Computed values

| Formula | Space group | expt. | Theory | Result |
|---|---|---|---|---|
| Cs2SrScBr6 | P-6m2 | - | r²SCAN+rVV10 | calculated bandgap 0.5 eV |
| TiSi2O6 | Fdd2 | - | DD-r²SCANH | bandgap difference (lowest direct − fundamental, DD-r2SCANH) 0.07 eV |
| fluorite-type iron(II) fluoride | - | FeF2 (P42/mnm): formation enthalpy = -706 kJ/mol, or -2.44 eV/atom (298 K) | r²SCAN+U | E_f -2.5 eV per atom |
| Mn2TaAs2F3 | Cm, monoclinic | - | r²SCAN+rVV10 | cell volume per atom 16 Å³/atom |